Computed values

Compound & System & Method & Remark & Hf 4f7/2 CLS relative to the substrate component [eV] & Initial-state contribution to the Hf 4f7/2 core-level shift relative to the substrate peak [eV] & Final-state component of the Hf 4f7/2 CLS (referenced to the substrate line) [eV] \\
\hline
HfO$_2$ (amorphous, 6.7 surface OH per nm²) & Hf atom (in Cl3Hf; bonded to 3 Cl, and to 2 O of the surface) of the adsorbed product of the step O-H* + HfCl4 → O-HfCl3* + HCl, adsorbate coverage of 0.84 per nm² & r²SCAN ΔSCF on r²SCAN+rVV10 geometries & its lab check passed, but had no case like this; one small patch, and a learned potential made the glass; the product may have lower forms; less sure for a transition metal in a compound & 0.69 & 0.37 & 0.32 \\